1. Si₃≡C• centre near the nitrided SiO2/4H-SiC interfaces on the polar faces, 1.0 Å into the 4H-SiC from interface 2, the C face, (000-1), of 4H-SiC against nitrided SiO2: TASK (remark: one site in one model; the same calculation in HSE06 failed its lab check) thermodynamic charge-state transition energy (0/-1) measured from the valence band top of 4H-SiC 1.33 eV